Calculated properties

1. near-interfacial V_Si center in a SiO2-on-Si(110) stack, 8.6 Å into the Si from interface 1, at a site bonded to 4 Si: hybrid DFT (HSE06) (remark: one site in one model; one charge is only metastable; this method missed its lab check) vertical level above valence band of Si (charge +2 to +1) 0.03 eV, relaxation energy after the vertical transition (charge +2 to +1) 0.17 eV, vertical level above valence band of Si (charge +1 to +2) -0.36 eV, relaxation energy after the vertical transition (charge +1 to +2) 0.22 eV, mass-weighted displacement ΔQ between the charge states (+2/+1) 4.7 amu^½ Å
2. interstitial hydrogen near the interface between Si4O5N2 and Si(001), 0.9 Å into Si from interface 2, 1 N bond(s) at q = +1, 1 Si bond(s) at q = -1: hybrid DFT (HSE06) (remark: one site in one model; one charge is only metastable; this method missed its lab check; includes rebonding) vertical level above valence band of Si (charge 0 to +1) 0.72 eV, relaxation energy after the vertical transition (charge 0 to +1) 0.62 eV, mass-weighted displacement ΔQ between the charge states (+1/0) 5.8 amu^½ Å